With an optimally tuned hybrid (PBE-based), we obtain for cubic Bi4Ge3O12 [I-43d] an optimally tuned short-range exact-exchange fraction of 24.9 % and a spread of the Wannier function used for tuning of 1.00 Å².
With DFT (r2SCAN), we obtain for orthorhombic EuGeIrSn [Cmc2_1] a shear modulus of 35 GPa and a modulus of elasticity in tension of 90 GPa.